transition-state theory on RPBE with r2SCAN+rVV10's prefactor predicts that Ir/Ag(111) (single adatom, 1.5% biaxial tensile strain) (remark: not checked against measurements; functionals disagree on its spin; only a scale, as the barrier is under 3 kT) has a hop frequency per pathway in the easiest direction at 25 °C of 1.3e+11 s⁻¹, a hop frequency per pathway in the easiest direction at 100 °C of 2.2e+11 s⁻¹, a hop frequency per pathway in the easiest direction at 250 °C of 3.9e+11 s⁻¹ and a hop frequency per pathway in the easiest direction at 400 °C of 5.3e+11 s⁻¹.

transition-state theory on PBEsol predicts that a single Co adatom on a single pseudomorphic layer of Cu on Rh(111) (remark: not checked against measurements; the added element's arrangement is assumed; only a scale, as the barrier is under 3 kT) has a hop frequency per pathway in the easiest direction at 25 °C of 1.4e+11 s⁻¹, a hop frequency per pathway in the easiest direction at 100 °C of 2.6e+11 s⁻¹, a hop frequency per pathway in the easiest direction at 250 °C of 5.1e+11 s⁻¹ and a hop frequency per pathway in the easiest direction at 400 °C of 7.5e+11 s⁻¹.

transition-state theory on PBEsol with r2SCAN+rVV10's prefactor gives Pd/1T-ZrS2 monolayer (single adatom) (remark: the same calculation in r2SCAN+rVV10 missed its lab check on barriers) a hop frequency per pathway in the easiest direction at 25 °C of 0.00052 s⁻¹, a hop frequency per pathway in the easiest direction at 100 °C of 0.77 s⁻¹, a hop frequency per pathway in the easiest direction at 250 °C of 3200 s⁻¹ and a hop frequency per pathway in the easiest direction at 400 °C of 320000 s⁻¹.

transition-state theory on HSE06//r2SCAN+rVV10 gives a single Au adatom on monolayer WS2 (remark: the same calculation in r2SCAN+rVV10 missed its lab check on barriers; the prefactor is assumed, and may be tenfold off) a hop frequency per pathway in the easiest direction at 25 °C of 2.5e+11 s⁻¹.

transition-state theory on rev-vdW-DF2 with r2SCAN+rVV10's prefactor predicts that Mg/wurtzite ZnO(10-10) (single adatom, bare surface) (remark: the same calculation in r2SCAN+rVV10 missed its lab check on barriers; the adatom is metastable, as it's lower once it enters or rearranges the surface) has a hop frequency per pathway in the easiest direction at 25 °C of 1.2e+08 s⁻¹, a hop frequency per pathway in the easiest direction at 100 °C of 1.1e+09 s⁻¹, a hop frequency per pathway in the easiest direction at 250 °C of 1.2e+10 s⁻¹ and a hop frequency per pathway in the easiest direction at 400 °C of 4.8e+10 s⁻¹.

transition-state theory on r2SCAN+rVV10 gives an isolated In adatom on Al(100) (remark: this method missed its lab check on barriers) a hop frequency per pathway in the easiest direction at 25 °C of 1.3e+07 s⁻¹, a hop frequency per pathway in the easiest direction at 100 °C of 1.4e+08 s⁻¹, a hop frequency per pathway in the easiest direction at 250 °C of 2.1e+09 s⁻¹ and a hop frequency per pathway in the easiest direction at 400 °C of 9.5e+09 s⁻¹.

transition-state theory on PBEsol with r2SCAN+rVV10's prefactor gives a single Co adatom on Cu(111) with Pt in a quarter of its top layer (remark: not checked against measurements; the added element's arrangement is assumed) a hop frequency per pathway in the easiest direction at 25 °C of 2.2e+08 s⁻¹, a hop frequency per pathway in the easiest direction at 100 °C of 1.5e+09 s⁻¹, a hop frequency per pathway in the easiest direction at 250 °C of 1.3e+10 s⁻¹ and a hop frequency per pathway in the easiest direction at 400 °C of 4.1e+10 s⁻¹.

transition-state theory on HSE06//r2SCAN+rVV10 with r2SCAN+rVV10's prefactor gives a single Sb adatom on bare β-Si3N4(0001) (remark: the same calculation in r2SCAN+rVV10 missed its lab check on barriers; the surface is metastable, as it has a lower form) a hop frequency per pathway in the easiest direction at 25 °C of 6.5e-17 s⁻¹, a hop frequency per pathway in the easiest direction at 100 °C of 4.4e-11 s⁻¹, a hop frequency per pathway in the easiest direction at 250 °C of 0.00019 s⁻¹ and a hop frequency per pathway in the easiest direction at 400 °C of 0.93 s⁻¹.

transition-state theory on RPBE with r2SCAN+rVV10's prefactor predicts that Ti/Mo(110) (single adatom, 1.5% biaxial tensile strain) (remark: not checked against measurements) has a hop frequency per pathway in the easiest direction at 25 °C of 8.9e+06 s⁻¹, a hop frequency per pathway in the easiest direction at 100 °C of 1.1e+08 s⁻¹, a hop frequency per pathway in the easiest direction at 250 °C of 2.1e+09 s⁻¹ and a hop frequency per pathway in the easiest direction at 400 °C of 1.1e+10 s⁻¹.

transition-state theory on r2SCAN+rVV10 gives a single P adatom on Pt(100) (remark: this method missed its lab check on barriers) a hop frequency per pathway in the easiest direction at 25 °C of 2.9e-11 s⁻¹, a hop frequency per pathway in the easiest direction at 100 °C of 1.4e-06 s⁻¹, a hop frequency per pathway in the easiest direction at 250 °C of 0.29 s⁻¹ and a hop frequency per pathway in the easiest direction at 400 °C of 260 s⁻¹.

transition-state theory on RPBE with PBEsol's prefactor gives Au/Ti(0001) (single adatom, 3% biaxial tensile strain) (remark: not checked against measurements; only a scale, as the barrier is under 3 kT) a hop frequency per pathway in the easiest direction at 250 °C of 1.3e+11 s⁻¹ and a hop frequency per pathway in the easiest direction at 400 °C of 2.3e+11 s⁻¹.

transition-state theory on r2SCAN+rVV10 with rev-vdW-DF2's prefactor gives a lone Y adatom on Ti-terminated TiN(111) with nothing else adsorbed (remark: this method missed its lab check on barriers; the program warned about an electronic state; the slab's magnetism may be an artefact; only a scale, as the barrier is under 3 kT) a hop frequency per pathway in the easiest direction at 25 °C of 5.1e+10 s⁻¹, a hop frequency per pathway in the easiest direction at 100 °C of 9.2e+10 s⁻¹, a hop frequency per pathway in the easiest direction at 250 °C of 1.8e+11 s⁻¹ and a hop frequency per pathway in the easiest direction at 400 °C of 2.6e+11 s⁻¹.

transition-state theory on rev-vdW-DF2 with r2SCAN+rVV10's prefactor predicts that an isolated iridium adatom supported on monolayer hexagonal BN (remark: the same calculation in r2SCAN+rVV10 missed its lab check on barriers; functionals disagree on its spin) has a hop frequency per pathway in the easiest direction at 25 °C of 320000 s⁻¹, a hop frequency per pathway in the easiest direction at 100 °C of 7.9e+06 s⁻¹, a hop frequency per pathway in the easiest direction at 250 °C of 3.1e+08 s⁻¹ and a hop frequency per pathway in the easiest direction at 400 °C of 2.4e+09 s⁻¹.

transition-state theory on rev-vdW-DF2 with r2SCAN+rVV10's prefactor gives a single In adatom on clean NiSi(010) (Pnma setting with b as the shortest axis) (remark: the same calculation in r2SCAN+rVV10 missed its lab check on barriers; probably depends on the cell's size; the thin slab distorts; the surface is metastable, as it has a lower form) a hop frequency per pathway in the easiest direction at 25 °C of 120000 s⁻¹, a hop frequency per pathway in the easiest direction at 100 °C of 3.5e+06 s⁻¹, a hop frequency per pathway in the easiest direction at 250 °C of 1.6e+08 s⁻¹ and a hop frequency per pathway in the easiest direction at 400 °C of 1.3e+09 s⁻¹.

transition-state theory on r2SCAN+rVV10 gives an isolated Co adatom on Ta(100) (remark: this method missed its lab check on barriers) a hop frequency per pathway in the easiest direction at 25 °C of 1.2e-08 s⁻¹, a hop frequency per pathway in the easiest direction at 100 °C of 0.00015 s⁻¹, a hop frequency per pathway in the easiest direction at 250 °C of 6.9 s⁻¹ and a hop frequency per pathway in the easiest direction at 400 °C of 2700 s⁻¹.

transition-state theory on PBEsol gives an isolated Y adatom on Pd(111) (remark: the same calculation in r2SCAN+rVV10 missed its lab check on barriers) a hop frequency per pathway in the easiest direction at 25 °C of 2.1e+10 s⁻¹ and a hop frequency per pathway in the easiest direction at 100 °C of 5.1e+10 s⁻¹.

transition-state theory on RPBE with r2SCAN+rVV10's prefactor predicts that an isolated F adatom on Au(100) (remark: the same calculation in r2SCAN+rVV10 missed its lab check on barriers; only a scale, as the barrier is under 3 kT) has a hop frequency per pathway in the easiest direction at 400 °C of 3.3e+11 s⁻¹.

transition-state theory on RPBE with PBEsol's prefactor gives a single Au adatom on Zr(0001) (remark: the same calculation in r2SCAN+rVV10 missed its lab check on barriers; the program warned about an electronic state; the slab's magnetism may be an artefact) a hop frequency per pathway in the easiest direction at 25 °C of 6.3e+09 s⁻¹, a hop frequency per pathway in the easiest direction at 100 °C of 1.9e+10 s⁻¹ and a hop frequency per pathway in the easiest direction at 250 °C of 6.4e+10 s⁻¹.

transition-state theory on rev-vdW-DF2 with r2SCAN+rVV10's prefactor gives Pt_1 on clean TiC(100) (remark: the same calculation in r2SCAN+rVV10 missed its lab check on barriers) a hop frequency per pathway in the easiest direction at 25 °C of 84000 s⁻¹, a hop frequency per pathway in the easiest direction at 100 °C of 1.9e+06 s⁻¹, a hop frequency per pathway in the easiest direction at 250 °C of 6.5e+07 s⁻¹ and a hop frequency per pathway in the easiest direction at 400 °C of 4.6e+08 s⁻¹.

transition-state theory on rev-vdW-DF2 with r2SCAN+rVV10's prefactor predicts that Na_1 on clean InAs(110) (remark: the same calculation in r2SCAN+rVV10 missed its lab check on barriers; the prefactor is assumed, and may be tenfold off) has a hop frequency per pathway in the easiest direction at 25 °C of 3.7e+08 s⁻¹, a hop frequency per pathway in the easiest direction at 100 °C of 2.3e+09 s⁻¹, a hop frequency per pathway in the easiest direction at 250 °C of 1.8e+10 s⁻¹ and a hop frequency per pathway in the easiest direction at 400 °C of 5.6e+10 s⁻¹.

transition-state theory on r2SCAN+rVV10 predicts that an isolated Ir adatom on Zn(0001) (remark: this method missed its lab check on barriers; the adatom is metastable, as it's lower once it enters or rearranges the surface; the adatom is partly embedded, or the surface buckles under it; the prefactor is assumed, and may be tenfold off) has a hop frequency per pathway in the easiest direction at 25 °C of 0.41 s⁻¹, a hop frequency per pathway in the easiest direction at 100 °C of 230 s⁻¹, a hop frequency per pathway in the easiest direction at 250 °C of 330000 s⁻¹ and a hop frequency per pathway in the easiest direction at 400 °C of 2e+07 s⁻¹.

transition-state theory on PBEsol with r2SCAN+rVV10's prefactor predicts that a single gold adatom on ruthenium (0001) subjected to 3% in-plane biaxial compression (remark: not checked against measurements) has a hop frequency per pathway in the easiest direction at 25 °C of 2e+10 s⁻¹ and a hop frequency per pathway in the easiest direction at 100 °C of 4.3e+10 s⁻¹.

transition-state theory on PBEsol with r2SCAN+rVV10's prefactor predicts that a single Bi adatom on Os(0001) (remark: the same calculation in r2SCAN+rVV10 missed its lab check on barriers) has a hop frequency per pathway in the easiest direction at 25 °C of 4.1e+09 s⁻¹, a hop frequency per pathway in the easiest direction at 100 °C of 1.3e+10 s⁻¹ and a hop frequency per pathway in the easiest direction at 250 °C of 4.7e+10 s⁻¹.

transition-state theory on rev-vdW-DF2 with r2SCAN+rVV10's prefactor predicts that Mn single adatom on one-layer WSe2, 3% biaxial stretch (remark: the same calculation in r2SCAN+rVV10 missed its lab check on barriers; a closer site of lower spin may have been missed; only a scale, as the barrier is under 3 kT) has a hop frequency per pathway in the easiest direction at 400 °C of 3.1e+11 s⁻¹.

transition-state theory on r2SCAN+rVV10 gives an isolated Na adatom on W(100) (remark: this method missed its lab check on barriers; the slab's magnetism may be an artefact) a hop frequency per pathway in the easiest direction at 25 °C of 1.6e+10 s⁻¹ and a hop frequency per pathway in the easiest direction at 100 °C of 4.1e+10 s⁻¹.

transition-state theory on r2SCAN+rVV10 predicts that Na/1T-HfS2 monolayer (single adatom) (remark: this method missed its lab check on barriers; may depend on the cell and k-mesh) has a hop frequency per pathway in the easiest direction at 25 °C of 1.3e+10 s⁻¹, a hop frequency per pathway in the easiest direction at 100 °C of 3.9e+10 s⁻¹ and a hop frequency per pathway in the easiest direction at 250 °C of 1.3e+11 s⁻¹.

transition-state theory on r2SCAN+rVV10 gives an isolated Pd adatom on Mg(0001) (remark: this method missed its lab check on barriers) a hop frequency per pathway in the easiest direction at 25 °C of 8.1e+10 s⁻¹.

transition-state theory on RPBE predicts that a single Ta adatom on Ni(111) under 1.5% of biaxial tension (remark: not checked against measurements; only a scale, as the barrier is under 3 kT) has a hop frequency per pathway in the easiest direction at 250 °C of 1.6e+11 s⁻¹ and a hop frequency per pathway in the easiest direction at 400 °C of 3e+11 s⁻¹.

transition-state theory on r2SCAN+rVV10 predicts that Sn/1T-PtS2 monolayer (single adatom) (remark: this method missed its lab check on barriers; may depend on the cell and k-mesh) has a hop frequency per pathway in the easiest direction at 25 °C of 4.6e+10 s⁻¹ and a hop frequency per pathway in the easiest direction at 100 °C of 1.1e+11 s⁻¹.

transition-state theory on rev-vdW-DF2 with r2SCAN+rVV10's prefactor gives Mn single adatom on one-layer MoS2, 1.5% biaxial stretch (remark: the same calculation in r2SCAN+rVV10 missed its lab check on barriers; assumes that the spin changes freely along the path; functionals disagree on its spin) a hop frequency per pathway in the easiest direction at 25 °C of 3000 s⁻¹, a hop frequency per pathway in the easiest direction at 100 °C of 190000 s⁻¹, a hop frequency per pathway in the easiest direction at 250 °C of 2.2e+07 s⁻¹ and a hop frequency per pathway in the easiest direction at 400 °C of 3.1e+08 s⁻¹.

transition-state theory on rev-vdW-DF2 with r2SCAN+rVV10's prefactor predicts that a single Au adatom on hydroxylated α-Al2O3(0001), with 15.3 bridging OH per nm² (remark: the same calculation in r2SCAN+rVV10 missed its lab check on barriers) has a hop frequency per pathway in the easiest direction at 25 °C of 350000 s⁻¹, a hop frequency per pathway in the easiest direction at 100 °C of 7.8e+06 s⁻¹, a hop frequency per pathway in the easiest direction at 250 °C of 2.7e+08 s⁻¹ and a hop frequency per pathway in the easiest direction at 400 °C of 2e+09 s⁻¹.

transition-state theory on r2SCAN+rVV10 predicts that one Na atom adsorbed on clean p(2×2)-reconstructed Ge(100) with asymmetric dimers (remark: this method missed its lab check on barriers; it lies within the top layers, so is no ordinary adatom; may depend on the cell and k-mesh; only a scale, as the barrier is under 3 kT) has a hop frequency per pathway in the easiest direction at 25 °C of 3.4e+11 s⁻¹, a hop frequency per pathway in the easiest direction at 100 °C of 4.8e+11 s⁻¹, a hop frequency per pathway in the easiest direction at 250 °C of 7.1e+11 s⁻¹ and a hop frequency per pathway in the easiest direction at 400 °C of 8.8e+11 s⁻¹.